{"compound": "Rb₂MnI₂Br₄", "space_group": "I4/mmm", "method": "r²SCAN+U+rVV10", "Mn spin moment magnitude (with SOC) [μB]": 3.88, "I spin moment magnitude (with SOC) [μB]": 0.14, "total spin moment (SOC included) [μB per formula unit]": 3.28}
{"compound": "Sc₆Ag₅", "space_group": "Immm", "method": "r2SCAN meta-GGA", "bare intraband plasma frequency ħω_p [eV]": 2.99, "minimum principal-axis bare plasma energy ħω_p,min [eV]": 2.17, "lowest plasmon frequency [eV]": 11.32, "−ε_1/ε_2 at 633 nm": 0.35, "solar absorptivity of the opaque material [%]": 42, "daylight transmission at 10 nm thickness [%]": 47}